Relaxed structures from a DFT study of these cases:
- the reaction Ga* + F* + Hdmae(g) → Ga(dmae)* + HF(g) (dmae = 2-dimethylaminoethoxide) at a top Ga atom (originally bonded to 5 F) on GaF3(01-12) at its fivefold site
- the reaction Ga(dmae)* + 2 F* → Ga vacancy + GaF2(dmae)(g) (dmae = 2-dimethylaminoethoxide) at a top Ga atom (originally bonded to 5 F) on GaF3(01-12) at its fivefold site
- the reaction Ga* + 3 F* → Ga vacancy + GaF3(g) at a top Ga atom (originally bonded to 5 F) on GaF3(01-12) at its fivefold site
- the reaction Ga* + 3 F* + Hdmae(g) → Ga vacancy + GaF2(dmae)(g) + HF(g) (dmae = 2-dimethylaminoethoxide) at a top Ga atom (originally bonded to 5 F) on GaF3(01-12) at its fivefold site
- the vacancy left by removing a top Ga atom (originally bonded to 5 F) and 3 F on GaF3(01-12) at its fivefold site
- the etch reaction GaF3(s) + Hdmae(g) → GaF2(dmae)(g) + HF(g) (dmae = 2-dimethylaminoethoxide) of bulk GaF3 (R-3c)
- a top Ga atom (originally bonded to 5 F) carrying 1 dmae (the surface has 1 F fewer; dmae = 2-dimethylaminoethoxide) on GaF3(01-12) at its fivefold site

They can include metastable forms and reference structures, such as a clean host or a free molecule. Learned potentials proposed many of the starting structures, and made any amorphous part.

A slab (C4F143Ga48H10NO), relaxed in r2SCAN+rVV10 with the first 56 atoms held:
207
Lattice="14.2072 0 0 0.9766 14.1736 0 0 0 30" pbc="T T F"
F 6.819 0.623 6
F 13.922 0.623 6
F 3.511 4.167 6.001
F 10.614 4.166 6
F 7.306 7.71 6
F 14.411 7.71 6
F 3.999 11.253 6
F 11.103 11.253 6
F 2.131 0.551 7.268
F 9.235 0.551 7.268
F 4.355 1.89 7.332
F 11.459 1.89 7.331
F 5.927 4.095 7.269
F 13.031 4.095 7.268
F 1.047 5.433 7.332
F 8.151 5.433 7.331
F 2.62 7.638 7.269
F 9.723 7.638 7.268
F 4.843 8.977 7.332
F 11.947 8.977 7.331
F 6.415 11.182 7.269
F 13.519 11.181 7.269
F 1.536 12.52 7.332
F 8.639 12.52 7.331
Ga 0.254 0.226 7.605
Ga 7.357 0.226 7.605
Ga 4.05 3.77 7.606
Ga 11.153 3.77 7.605
Ga 0.742 7.313 7.606
Ga 7.846 7.313 7.605
Ga 4.538 10.857 7.606
Ga 11.642 10.857 7.605
Ga 3.792 0.278 8.02
Ga 10.896 0.278 8.02
Ga 0.484 3.821 8.02
Ga 7.588 3.821 8.02
Ga 4.28 7.365 8.02
Ga 11.384 7.365 8.02
Ga 0.973 10.908 8.02
Ga 8.076 10.908 8.02
F 7.137 2.047 8.249
F 14.241 2.047 8.249
F 2.252 3.317 8.225
F 9.355 3.317 8.225
F 3.829 5.591 8.25
F 10.933 5.591 8.249
F 6.048 6.86 8.226
F 13.151 6.86 8.225
F 7.626 9.134 8.249
F 14.729 9.134 8.25
F 2.74 10.403 8.226
F 9.844 10.403 8.225
F 4.318 12.678 8.249
F 11.421 12.678 8.249
F 6.536 13.947 8.225
F 13.639 13.947 8.225
F 4.573 3.443 9.464
F 11.683 3.446 9.462
F 8.374 6.985 9.454
F 5.064 10.528 9.459
F 12.163 10.534 9.461
F 1.76 14.069 9.453
F 8.856 14.075 9.463
F 1.208 7.042 9.551
F 3.419 0.883 9.708
F 10.511 0.888 9.703
F 7.218 4.424 9.709
F 14.325 4.412 9.716
F 3.9 7.965 9.707
F 11.051 7.977 9.713
F 7.692 11.515 9.705
F 14.794 11.494 9.709
F 12.87 0.891 10.833
F 6.254 7.966 10.839
F 2.943 11.51 10.831
F 10.041 11.521 10.837
F 5.77 0.885 10.855
F 1.027 2.242 10.865
F 8.119 2.243 10.867
F 2.467 4.419 10.874
F 9.575 4.429 10.856
F 4.826 5.777 10.868
F 11.93 5.789 10.869
F 8.603 9.333 10.855
F 5.294 12.872 10.862
F 12.393 12.879 10.854
F 13.387 8 10.994
F 1.488 9.308 10.995
Ga 0.468 0.469 11.192
Ga 7.573 0.468 11.213
Ga 4.273 4.008 11.217
Ga 11.383 4.016 11.212
Ga 8.061 7.554 11.199
Ga 4.744 11.095 11.205
Ga 11.844 11.101 11.206
Ga 0.962 7.541 11.408
Ga 4.027 0.469 11.474
Ga 11.128 0.478 11.463
Ga 0.724 4.006 11.487
Ga 7.832 4.016 11.474
Ga 4.515 7.556 11.465
Ga 11.624 7.564 11.49
Ga 1.195 11.106 11.467
Ga 8.304 11.103 11.469
F 2.215 0.052 11.817
F 9.32 0.059 11.825
F 3.742 2.297 11.843
F 10.838 2.305 11.827
F 6.022 3.59 11.823
F 13.123 3.582 11.839
F 7.534 5.843 11.835
F 9.811 7.121 11.781
F 4.225 9.386 11.832
F 11.305 9.399 11.837
F 6.495 10.686 11.819
F 13.587 10.706 11.833
F 0.904 12.94 11.813
F 8.015 12.933 11.835
F 0.412 5.802 11.892
F 2.741 7.095 11.853
F 0.094 1.112 12.949
F 7.21 1.106 12.985
F 3.906 4.639 12.991
F 11.027 4.649 12.983
F 7.679 8.194 12.95
F 4.382 11.744 12.97
F 11.445 11.771 12.957
F 4.579 0.116 13.224
F 11.66 0.129 13.217
F 8.387 3.666 13.223
F 5.031 7.213 13.228
F 12.185 7.21 13.23
F 1.779 10.806 13.195
F 8.839 10.762 13.224
F 1.245 3.68 13.264
F 0.73 7.982 13.27
F 10.075 8.147 14.217
F 2.5 1.027 14.417
F 11.961 2.442 14.422
F 6.303 4.555 14.412
F 6.752 11.636 14.45
F 13.839 11.772 14.357
F 2.098 13.072 14.371
F 9.586 1.015 14.479
F 4.897 2.421 14.461
F 8.713 5.968 14.461
F 5.321 9.525 14.454
F 12.424 9.586 14.478
F 9.125 13.068 14.473
Ga 0.694 0.664 14.613
F 13.377 4.557 14.646
Ga 8.323 7.776 14.617
Ga 12.053 11.38 14.632
Ga 7.78 0.693 14.672
Ga 4.507 4.218 14.664
Ga 11.56 4.236 14.681
F 2.985 8.084 14.719
Ga 4.946 11.323 14.656
F 1.52 5.919 14.809
Ga 11.819 7.804 15.042
Ga 1.431 11.377 15.003
Ga 4.289 0.67 15.079
Ga 11.408 0.69 15.074
Ga 1.004 4.133 15.143
Ga 8.093 4.219 15.077
Ga 4.821 7.744 15.077
Ga 8.558 11.293 15.086
Ga 1.148 7.771 15.196
F 13.255 0.198 15.306
F 6.682 7.275 15.263
F 0.831 9.64 15.29
F 6.138 0.235 15.376
F 0.509 2.291 15.394
F 7.619 2.367 15.426
F 2.882 3.734 15.378
F 9.928 3.733 15.375
F 11.295 5.911 15.392
F 8.147 9.429 15.417
F 3.296 10.893 15.361
F 10.417 10.922 15.356
F 4.802 12.996 15.426
F 11.899 13.028 15.449
F 4.381 5.88 15.457
O 13.538 7.338 15.668
F 11.08 8.371 16.548
F 1.112 11.999 16.613
F 3.924 1.23 16.687
F 11.123 1.28 16.689
F 7.715 4.771 16.684
F 8.186 11.841 16.697
F 4.814 8.277 16.751
F 0.7 4.286 16.874
H 13.837 5.884 17.123
C 13.479 6.908 17.065
N 1.498 7.889 17.283
H 3.129 9.238 17.319
H 12.45 6.962 17.412
H 1.847 5.8 17.508
H 3.308 6.827 17.451
H 1.527 10.001 17.53
C 2.288 6.743 17.81
C 14.328 7.859 17.849
H 13.912 8.865 17.769
C 2.146 9.142 17.763
H 2.255 9.068 18.848
H 2.299 6.803 18.901
H 14.373 7.581 18.906

A slab (C4F143Ga48H10NO), relaxed in r2SCAN+rVV10 with the first 56 atoms held:
207
Lattice="14.2072 0 0 0.9766 14.1736 0 0 0 30" pbc="T T F"
F 6.819 0.623 6
F 13.922 0.623 6
F 3.511 4.167 6.001
F 10.614 4.166 6
F 7.306 7.71 6
F 14.411 7.71 6
F 3.999 11.253 6
F 11.103 11.253 6
F 2.131 0.551 7.268
F 9.235 0.551 7.268
F 4.355 1.89 7.332
F 11.459 1.89 7.331
F 5.927 4.095 7.269
F 13.031 4.095 7.268
F 1.047 5.433 7.332
F 8.151 5.433 7.331
F 2.62 7.638 7.269
F 9.723 7.638 7.268
F 4.843 8.977 7.332
F 11.947 8.977 7.331
F 6.415 11.182 7.269
F 13.519 11.181 7.269
F 1.536 12.52 7.332
F 8.639 12.52 7.331
Ga 0.254 0.226 7.605
Ga 7.357 0.226 7.605
Ga 4.05 3.77 7.606
Ga 11.153 3.77 7.605
Ga 0.742 7.313 7.606
Ga 7.846 7.313 7.605
Ga 4.538 10.857 7.606
Ga 11.642 10.857 7.605
Ga 3.792 0.278 8.02
Ga 10.896 0.278 8.02
Ga 0.484 3.821 8.02
Ga 7.588 3.821 8.02
Ga 4.28 7.365 8.02
Ga 11.384 7.365 8.02
Ga 0.973 10.908 8.02
Ga 8.076 10.908 8.02
F 7.137 2.047 8.249
F 14.241 2.047 8.249
F 2.252 3.317 8.225
F 9.355 3.317 8.225
F 3.829 5.591 8.25
F 10.933 5.591 8.249
F 6.048 6.86 8.226
F 13.151 6.86 8.225
F 7.626 9.134 8.249
F 14.729 9.134 8.25
F 2.74 10.403 8.226
F 9.844 10.403 8.225
F 4.318 12.678 8.249
F 11.421 12.678 8.249
F 6.536 13.947 8.225
F 13.639 13.947 8.225
F 4.573 3.442 9.463
F 11.684 3.44 9.457
F 8.369 6.988 9.453
F 5.064 10.533 9.459
F 12.166 10.534 9.463
F 1.757 14.066 9.456
F 8.856 14.077 9.464
F 1.208 7.044 9.554
F 3.416 0.884 9.708
F 10.515 0.883 9.706
F 7.214 4.424 9.707
F 14.324 4.413 9.714
F 3.894 7.969 9.704
F 11.058 7.983 9.71
F 7.698 11.514 9.706
F 14.798 11.487 9.715
F 12.871 0.885 10.843
F 9.573 4.42 10.843
F 6.254 7.971 10.831
F 2.942 11.512 10.837
F 10.046 11.518 10.845
F 5.77 0.889 10.855
F 1.025 2.234 10.862
F 8.119 2.244 10.869
F 2.467 4.418 10.868
F 4.823 5.779 10.862
F 11.938 5.782 10.864
F 8.608 9.334 10.864
F 5.296 12.877 10.862
F 12.394 12.875 10.861
F 13.388 7.995 10.992
F 1.489 9.308 11.008
Ga 0.469 0.464 11.199
Ga 7.573 0.469 11.214
Ga 4.272 4.011 11.215
Ga 11.38 4.011 11.204
Ga 8.059 7.555 11.201
Ga 4.745 11.1 11.205
Ga 11.848 11.096 11.209
Ga 0.961 7.537 11.415
Ga 4.027 0.473 11.474
Ga 11.128 0.473 11.469
Ga 0.724 3.999 11.481
Ga 7.83 4.019 11.472
Ga 4.515 7.56 11.457
Ga 11.625 7.555 11.485
Ga 1.198 11.104 11.48
Ga 8.306 11.105 11.473
F 9.816 7.092 11.742
F 2.217 0.052 11.822
F 9.319 0.058 11.828
F 3.741 2.301 11.842
F 10.839 2.3 11.829
F 6.02 3.593 11.825
F 13.12 3.573 11.826
F 7.532 5.842 11.834
F 4.221 9.39 11.822
F 11.319 9.39 11.841
F 6.495 10.692 11.82
F 13.589 10.708 11.847
F 0.907 12.938 11.826
F 8.016 12.936 11.836
F 0.417 5.793 11.894
F 2.742 7.098 11.856
F 0.095 1.105 12.963
F 7.209 1.114 12.984
F 3.902 4.647 12.99
F 11.007 4.643 12.968
F 7.677 8.184 12.951
F 4.377 11.761 12.967
F 11.45 11.767 12.965
F 4.58 0.133 13.227
F 11.659 0.121 13.225
F 1.266 3.641 13.245
F 8.387 3.682 13.224
F 5.047 7.21 13.21
F 12.212 7.187 13.225
F 1.775 10.816 13.218
F 8.842 10.78 13.23
F 0.71 7.989 13.269
F 10.078 8.166 14.053
F 2.493 1.035 14.416
F 11.973 2.428 14.425
F 6.305 4.557 14.414
F 5.333 9.545 14.358
F 13.844 11.738 14.41
F 2.087 13.073 14.438
F 9.586 1.024 14.476
F 4.866 2.444 14.486
F 13.375 4.547 14.492
F 8.745 5.987 14.492
F 12.379 9.587 14.536
F 6.756 11.654 14.454
F 9.125 13.085 14.482
Ga 0.691 0.675 14.634
Ga 8.366 7.8 14.62
Ga 4.952 11.329 14.647
Ga 12.045 11.388 14.644
Ga 7.777 0.709 14.673
Ga 4.499 4.246 14.667
Ga 11.566 4.218 14.655
F 1.472 5.922 14.677
F 2.993 8.057 14.701
Ga 4.845 7.787 15.042
Ga 11.764 7.773 15.006
Ga 1.447 11.351 15.042
Ga 4.281 0.676 15.081
Ga 11.401 0.69 15.082
Ga 0.966 4.152 15.097
Ga 8.097 4.235 15.078
Ga 8.556 11.314 15.094
Ga 1.148 7.719 15.195
F 13.253 0.213 15.33
F 6.705 7.312 15.257
F 0.903 9.594 15.332
F 6.133 0.256 15.377
F 0.527 2.309 15.428
F 7.62 2.381 15.428
F 9.933 3.734 15.362
F 2.858 3.808 15.4
F 4.421 5.917 15.445
F 11.358 5.878 15.393
F 8.174 9.448 15.414
F 3.319 10.883 15.374
F 10.411 10.95 15.387
F 4.8 13.001 15.419
F 11.901 13.035 15.459
O 13.492 7.506 15.763
F 10.752 8.204 16.408
F 3.901 1.217 16.693
F 11.108 1.286 16.693
F 7.719 4.78 16.688
F 4.826 8.447 16.675
F 1.121 11.919 16.669
F 8.174 11.858 16.704
F 0.559 4.471 16.78
H 2.409 5.656 17.228
C 13.387 7.868 17.173
N 1.606 7.615 17.26
H 13.386 8.959 17.257
H 2.911 9.282 17.264
H 3.61 6.971 17.444
H 12.444 7.495 17.566
C 2.62 6.613 17.689
H 1.23 9.671 17.691
H 14.434 6.149 17.834
C 2.028 8.943 17.794
C 14.526 7.23 17.897
H 2.546 6.504 18.775
H 14.539 7.535 18.948
H 2.274 8.818 18.851

A slab (C4F143Ga48H10NO), relaxed in r2SCAN+rVV10 with the first 56 atoms held:
207
Lattice="14.2072 0 0 0.9766 14.1736 0 0 0 30" pbc="T T F"
F 6.819 0.623 6
F 13.922 0.623 6
F 3.511 4.167 6.001
F 10.614 4.166 6
F 7.306 7.71 6
F 14.411 7.71 6
F 3.999 11.253 6
F 11.103 11.253 6
F 2.131 0.551 7.268
F 9.235 0.551 7.268
F 4.355 1.89 7.332
F 11.459 1.89 7.331
F 5.927 4.095 7.269
F 13.031 4.095 7.268
F 1.047 5.433 7.332
F 8.151 5.433 7.331
F 2.62 7.638 7.269
F 9.723 7.638 7.268
F 4.843 8.977 7.332
F 11.947 8.977 7.331
F 6.415 11.182 7.269
F 13.519 11.181 7.269
F 1.536 12.52 7.332
F 8.639 12.52 7.331
Ga 0.254 0.226 7.605
Ga 7.357 0.226 7.605
Ga 4.05 3.77 7.606
Ga 11.153 3.77 7.605
Ga 0.742 7.313 7.606
Ga 7.846 7.313 7.605
Ga 4.538 10.857 7.606
Ga 11.642 10.857 7.605
Ga 3.792 0.278 8.02
Ga 10.896 0.278 8.02
Ga 0.484 3.821 8.02
Ga 7.588 3.821 8.02
Ga 4.28 7.365 8.02
Ga 11.384 7.365 8.02
Ga 0.973 10.908 8.02
Ga 8.076 10.908 8.02
F 7.137 2.047 8.249
F 14.241 2.047 8.249
F 2.252 3.317 8.225
F 9.355 3.317 8.225
F 3.829 5.591 8.25
F 10.933 5.591 8.249
F 6.048 6.86 8.226
F 13.151 6.86 8.225
F 7.626 9.134 8.249
F 14.729 9.134 8.25
F 2.74 10.403 8.226
F 9.844 10.403 8.225
F 4.318 12.678 8.249
F 11.421 12.678 8.249
F 6.536 13.947 8.225
F 13.639 13.947 8.225
F 4.577 3.439 9.461
F 11.678 3.441 9.459
F 1.217 7.038 9.536
F 8.374 6.984 9.455
F 5.063 10.531 9.463
F 12.163 10.536 9.464
F 1.754 14.073 9.462
F 8.855 14.075 9.465
F 3.419 0.876 9.712
F 10.518 0.88 9.709
F 7.215 4.424 9.708
F 14.326 4.412 9.714
F 3.914 7.97 9.707
F 11.028 7.987 9.703
F 7.695 11.514 9.707
F 14.801 11.498 9.712
F 9.57 4.426 10.848
F 6.26 7.971 10.844
F 2.948 11.514 10.847
F 10.044 11.522 10.847
F 5.769 0.88 10.86
F 12.871 0.887 10.854
F 1.023 2.236 10.874
F 8.118 2.239 10.868
F 2.47 4.415 10.862
F 4.841 5.775 10.869
F 11.913 5.787 10.85
F 8.602 9.334 10.858
F 5.296 12.868 10.874
F 12.396 12.877 10.869
F 13.383 7.994 10.974
F 1.501 9.32 10.956
Ga 0.469 0.466 11.21
Ga 7.574 0.465 11.216
Ga 4.274 4.007 11.209
Ga 11.378 4.012 11.208
Ga 8.061 7.553 11.198
Ga 4.746 11.091 11.212
Ga 11.849 11.1 11.213
Ga 0.974 7.547 11.378
Ga 4.026 0.466 11.479
Ga 11.129 0.476 11.476
Ga 0.726 4.007 11.486
Ga 7.83 4.014 11.471
Ga 4.523 7.552 11.468
Ga 11.618 7.565 11.46
Ga 1.2 11.101 11.475
Ga 8.305 11.103 11.472
F 2.217 0.049 11.828
F 9.319 0.055 11.83
F 3.745 2.295 11.842
F 10.836 2.302 11.833
F 6.022 3.585 11.821
F 13.119 3.578 11.819
F 7.534 5.842 11.837
F 2.755 7.079 11.826
F 9.803 7.137 11.796
F 4.23 9.382 11.842
F 11.304 9.398 11.832
F 6.497 10.684 11.825
F 13.592 10.701 11.839
F 0.909 12.936 11.829
F 8.017 12.931 11.842
F 0.414 5.807 11.875
F 0.096 1.103 12.981
F 7.203 1.1 12.989
F 3.908 4.637 12.983
F 11.002 4.639 12.975
F 7.687 8.197 12.959
F 4.381 11.73 12.986
F 11.453 11.755 12.973
F 4.57 0.11 13.234
F 11.663 0.13 13.235
F 1.275 3.646 13.244
F 8.388 3.658 13.219
F 5.048 7.227 13.236
F 12.1 7.19 13.201
F 0.793 8.057 13.187
F 1.774 10.823 13.219
F 8.837 10.761 13.232
F 2.489 1.021 14.43
F 6.306 4.528 14.408
F 13.38 4.544 14.426
F 8.721 5.969 14.443
F 10.068 8.16 14.367
F 13.837 11.731 14.41
F 9.578 1.012 14.461
F 4.874 2.411 14.461
F 11.962 2.432 14.472
F 1.624 5.95 14.511
F 5.349 9.525 14.503
F 12.416 9.553 14.463
F 6.747 11.65 14.453
F 2.048 13.083 14.499
F 9.121 13.063 14.494
Ga 8.298 7.766 14.627
Ga 0.678 0.705 14.665
Ga 7.773 0.691 14.677
Ga 4.502 4.206 14.651
Ga 11.583 4.237 14.662
F 3.025 8.111 14.735
Ga 4.942 11.321 14.674
Ga 12.045 11.347 14.651
Ga 11.829 7.768 15.028
Ga 1.423 11.324 15.047
Ga 4.275 0.663 15.087
Ga 11.384 0.678 15.093
Ga 0.983 4.232 15.086
Ga 8.103 4.215 15.067
Ga 1.208 7.696 15.122
Ga 4.846 7.741 15.098
Ga 8.546 11.289 15.091
F 13.601 7.247 15.222
F 6.687 7.243 15.294
F 0.847 9.546 15.295
F 6.129 0.242 15.385
F 13.24 0.245 15.367
F 0.549 2.355 15.446
F 7.627 2.366 15.434
F 2.874 3.784 15.41
F 9.942 3.757 15.364
F 4.414 5.873 15.436
F 11.372 5.902 15.419
F 8.107 9.428 15.417
F 3.298 10.874 15.382
F 10.405 10.888 15.37
F 4.795 12.992 15.447
F 11.888 13.007 15.446
F 11.446 8.309 16.65
F 3.908 1.24 16.692
F 11.043 1.236 16.708
O 0.465 4.79 16.704
F 7.73 4.789 16.669
F 1.087 11.835 16.689
F 8.178 11.824 16.707
F 4.804 8.212 16.789
H 2.949 6.232 16.923
N 1.34 7.561 17.202
H 3.021 8.871 17.276
H 13.635 6.69 17.548
H 1.435 9.657 17.531
C 2.133 6.351 17.629
H 13.674 8.462 17.584
C 2.04 8.777 17.725
C 1.33 5.063 17.776
H 2.059 4.259 17.946
C 14.208 7.556 17.857
H 2.583 6.574 18.601
H 0.711 5.116 18.676
H 2.157 8.661 18.804
H 14.357 7.545 18.94

A slab (C4F143Ga48H10NO), relaxed in r2SCAN+rVV10 with the first 56 atoms held:
207
Lattice="14.2072 0 0 0.9766 14.1736 0 0 0 30" pbc="T T F"
F 6.819 0.623 6
F 13.922 0.623 6
F 3.511 4.167 6.001
F 10.614 4.166 6
F 7.306 7.71 6
F 14.411 7.71 6
F 3.999 11.253 6
F 11.103 11.253 6
F 2.131 0.551 7.268
F 9.235 0.551 7.268
F 4.355 1.89 7.332
F 11.459 1.89 7.331
F 5.927 4.095 7.269
F 13.031 4.095 7.268
F 1.047 5.433 7.332
F 8.151 5.433 7.331
F 2.62 7.638 7.269
F 9.723 7.638 7.268
F 4.843 8.977 7.332
F 11.947 8.977 7.331
F 6.415 11.182 7.269
F 13.519 11.181 7.269
F 1.536 12.52 7.332
F 8.639 12.52 7.331
Ga 0.254 0.226 7.605
Ga 7.357 0.226 7.605
Ga 4.05 3.77 7.606
Ga 11.153 3.77 7.605
Ga 0.742 7.313 7.606
Ga 7.846 7.313 7.605
Ga 4.538 10.857 7.606
Ga 11.642 10.857 7.605
Ga 3.792 0.278 8.02
Ga 10.896 0.278 8.02
Ga 0.484 3.821 8.02
Ga 7.588 3.821 8.02
Ga 4.28 7.365 8.02
Ga 11.384 7.365 8.02
Ga 0.973 10.908 8.02
Ga 8.076 10.908 8.02
F 7.137 2.047 8.249
F 14.241 2.047 8.249
F 2.252 3.317 8.225
F 9.355 3.317 8.225
F 3.829 5.591 8.25
F 10.933 5.591 8.249
F 6.048 6.86 8.226
F 13.151 6.86 8.225
F 7.626 9.134 8.249
F 14.729 9.134 8.25
F 2.74 10.403 8.226
F 9.844 10.403 8.225
F 4.318 12.678 8.249
F 11.421 12.678 8.249
F 6.536 13.947 8.225
F 13.639 13.947 8.225
F 11.67 3.441 9.458
F 4.561 3.453 9.476
F 1.221 7.031 9.531
F 8.381 6.988 9.457
F 5.068 10.54 9.461
F 12.164 10.534 9.467
F 1.755 14.062 9.457
F 8.854 14.079 9.467
F 3.417 0.883 9.71
F 10.515 0.877 9.709
F 7.205 4.428 9.706
F 14.314 4.429 9.702
F 3.912 7.967 9.704
F 11.042 7.975 9.713
F 7.707 11.517 9.708
F 14.801 11.489 9.716
F 12.866 0.874 10.849
F 1.01 2.227 10.846
F 9.556 4.427 10.844
F 6.271 7.98 10.848
F 2.947 11.513 10.843
F 5.767 0.894 10.859
F 8.112 2.247 10.872
F 2.463 4.422 10.868
F 4.836 5.774 10.87
F 11.914 5.782 10.866
F 8.612 9.34 10.86
F 10.054 11.524 10.859
F 5.299 12.885 10.873
F 12.397 12.873 10.874
F 13.392 7.984 10.985
F 1.502 9.309 10.955
Ga 0.466 0.455 11.201
Ga 7.569 0.472 11.217
Ga 4.262 4.018 11.242
Ga 11.361 4.009 11.206
Ga 8.073 7.56 11.2
Ga 4.75 11.102 11.21
Ga 11.857 11.095 11.218
Ga 0.984 7.533 11.368
Ga 4.024 0.483 11.48
Ga 11.124 0.472 11.477
Ga 0.711 3.997 11.454
Ga 7.812 4.023 11.469
Ga 4.531 7.554 11.458
Ga 11.629 7.559 11.479
Ga 1.208 11.09 11.48
Ga 8.312 11.11 11.478
F 2.216 0.055 11.826
F 9.315 0.057 11.831
F 10.827 2.298 11.835
F 6.009 3.597 11.835
F 13.107 3.561 11.788
F 7.536 5.855 11.833
F 2.762 7.076 11.825
F 9.815 7.142 11.816
F 4.22 9.382 11.806
F 11.314 9.391 11.842
F 6.504 10.695 11.82
F 13.6 10.693 11.845
F 0.915 12.923 11.831
F 8.015 12.938 11.843
F 3.728 2.309 11.851
F 0.42 5.796 11.875
F 0.084 1.077 12.968
F 7.204 1.11 12.99
F 10.963 4.633 12.97
F 3.885 4.659 13.033
F 7.727 8.206 12.966
F 11.481 11.743 12.984
F 4.387 11.766 12.965
F 11.652 0.136 13.238
F 4.578 0.197 13.244
F 1.27 3.593 13.195
F 8.334 3.681 13.228
F 5.076 7.154 13.207
F 12.126 7.184 13.228
F 0.803 8.033 13.187
F 1.768 10.784 13.228
F 8.852 10.773 13.236
F 5.371 9.538 14.204
F 13.337 4.547 14.276
F 2.464 1.015 14.438
F 6.236 4.612 14.448
F 8.724 5.974 14.449
F 9.568 1.023 14.48
F 11.945 2.433 14.506
F 1.57 5.875 14.55
F 10.117 8.135 14.47
F 12.452 9.53 14.461
F 6.778 11.649 14.491
F 13.866 11.695 14.467
F 2.056 13.038 14.481
F 9.116 13.08 14.505
Ga 0.664 0.644 14.645
F 4.782 2.535 14.617
Ga 8.33 7.777 14.637
F 3.063 8.178 14.578
Ga 4.974 11.296 14.638
Ga 7.762 0.71 14.683
Ga 11.55 4.234 14.657
Ga 12.07 11.323 14.661
Ga 4.403 4.37 14.768
Ga 0.884 4.148 14.993
Ga 4.881 7.802 15.015
Ga 4.254 0.703 15.104
Ga 11.373 0.664 15.103
Ga 8.042 4.246 15.067
Ga 1.308 7.681 15.07
Ga 11.913 7.748 15.067
Ga 1.464 11.281 15.068
Ga 8.573 11.298 15.106
F 13.698 7.233 15.27
F 6.708 7.252 15.284
F 13.227 0.197 15.358
F 6.113 0.285 15.388
F 0.482 2.305 15.386
F 7.603 2.393 15.427
F 2.739 3.801 15.445
F 9.901 3.788 15.358
F 8.123 9.438 15.42
F 0.9 9.503 15.361
F 3.344 10.835 15.357
F 10.428 10.863 15.368
F 4.804 12.988 15.38
F 11.884 12.99 15.439
F 11.428 5.888 15.452
O 4.279 6.038 15.664
F 5.015 8.723 16.533
F 14.453 4.52 16.599
F 3.853 1.166 16.738
F 11.046 1.201 16.727
F 7.678 4.814 16.678
F 11.623 8.298 16.705
F 1.176 11.803 16.714
F 8.245 11.83 16.732
H 1.938 5.361 17.149
C 3.972 6.09 17.097
N 1.708 7.443 17.111
H 3.235 8.94 17.171
C 2.509 6.221 17.476
H 14.12 6.367 17.532
H 4.573 6.896 17.513
H 4.312 5.157 17.553
H 13.965 8.139 17.592
H 1.615 9.488 17.646
C 2.328 8.67 17.694
C 14.603 7.291 17.827
H 2.516 6.185 18.574
H 2.565 8.466 18.741
H 0.599 7.28 18.9
